DFT results

Mo at the Σ5 (310)[001] symmetric tilt grain boundary in fcc Cu, replacing Cu, 4.95 solute atoms per nm²
functional: r²SCAN
remark: the functionals differ on the solute's moment
magnetic moment of the Mo impurity: 1.50 Bohr magnetons